## Ba2AgZn4Ge3 (#115)
MS-PBEl results
average DOS within approximately ±0.4 eV of the Fermi level: 0.346 states/eV per atom